{"compound": "AcGaO", "space_group": "I4₁/amd, No. 141", "method": "r2SCAN+rVV10", "width of the clear window above the lowest plasmon [eV]": 0.02, "width of the hyperbolic range of photon energy [eV]": 1.20, "chroma C*": 15, "lightness L*": 65, "redness a*": -11, "yellowness b*": 9}
{"compound": "CaI₂", "space_group": "Fd3̄m, No. 227", "system": "temperature: 300", "method": "Boltzmann equation in PET-MAD, on a structure that the potential relaxed and DFT didn't", "share of the lattice thermal conductivity that is tunnelling between modes at 300 K by the Boltzmann equation in a learned potential [%]": 6, "share of the heat-carrying phonons' scattering that is by four-phonon collisions at 300 K by the Boltzmann equation in a learned potential [%]": 11, "free path beyond which half of the heat is carried at 300 K by the Boltzmann equation in a learned potential [nm]": 34.9}
{"compound": "InTeI", "space_group": "R3m, No. 160", "method": "r2SCAN+rVV10, averaged at 300 K", "mean hole mass [mₑ]": 0.95}
{"compound": "δ-AuSn", "space_group": "P63/mmc", "method": "phonons alone in PBEsol, at 300 K", "mean free path of electrons at 300 K [nm]": 10.5}